First-principles data

* infinite-layer CaCoO₂ [P4/mmm, no. 123], +0.8% [100] uniaxial strain: PBE net magnetic moment 0.51 μB per atom